Calculated properties

Q: What does r2SCAN give for alpha-VSr2O4(001) surface (film thickness 12.6 Å)?
A: The E_surf is 0.73 J/m2.